Simulation summary

When K2SnGeSb2 (space group P3m1, No. 156) (periodic 1/1 multilayer) is calculated with TPSS, the volume is 34.6 Å³/atom.

We ran r²SCAN on LiBiS2 (space group P4/mmm) and found that its volume is 21.5 Å³/atom.

We ran vdW-DF-cx on HfZrCN (space group P3m1, No. 156) and found that its volume is 12.2 Å³/atom.

We ran PBEsol+D3(BJ) on Al2LaSbO6 (space group P4/mmm, No. 123) (periodic 2/2 multilayer) and found that its volume is 10.3 Å³/atom.

When strontium sulphite (SrSO3) (space group P21/m, No. 11) is calculated with MACE-MPA-0 (machine-learned potential), the volume is 15.2 Å³/atom.

We ran MACE-MPA-0 (machine-learned potential) on bismuth oxytelluride (Bi2O2Te) (space group I4/mmm, No. 139) and found that its volume is 20.6 Å³/atom.

When LiCdB2 (space group P-3m1) (4 + 4 superlattice) is calculated with PET-OMat-S (machine-learned potential), the volume is 12.7 Å³/atom.

We ran rigid-ion Morse (force field) on SnGeO4 (space group P-421m, No. 113) and found that its volume is 10.6 Å³/atom.

We ran MACE-MPA-0+D3(BJ) (machine-learned potential) on Bi2ScAlO6 (space group R3m, No. 160) (periodic 2/2 multilayer) and found that its volume is 12.9 Å³/atom.

When MnCo3 (space group Pm-3m, No. 221) is calculated with SevenNet-l3i5 (machine-learned potential), the volume is 10.5 Å³/atom.

We ran SevenNet-0 (machine-learned potential) on Li2CuHgSb2 (space group P3m1, No. 156) (periodic 3/3 multilayer) and found that its volume is 21.4 Å³/atom.

When TiVSiGe (space group Pmmm, No. 47) (periodic 2/2 multilayer) is calculated with PET-OMat-S (machine-learned potential), the volume is 14.6 Å³/atom.